oxygen vacancy with incorporated hydrogen near the interface between amorphous Al<sub>2</sub>O<sub>3</sub> and the amorphous SiO<sub>2</sub> beneath it, z = 1.2 Å into amorphous Al<sub>2</sub>O<sub>3</sub>, with z = 0 at interface 2 by HISS (remark: one site in one model; shallow levels aren't counted; the passivant doesn't stay bonded at the defect; includes a wider rearrangement of the stack) => most stable defect charge state with the Fermi energy at the amorphous Al<sub>2</sub>O<sub>3</sub> valence-band edge 3 e, charge state of lowest formation energy at the conduction band minimum of amorphous Al<sub>2</sub>O<sub>3</sub> -1 e